{"formula": "CoPtPd₄Ni₂", "sg": "R3m", "xc": "MACE-MPA-0 (machine-learned potential)", "remark": "doubtful: the cell and its end members may not have kept one structure", "mixing enthalpy with respect to R3m CoPd₂Ni and R3m PtPd₂Ni [meV atom⁻¹]": 1.523}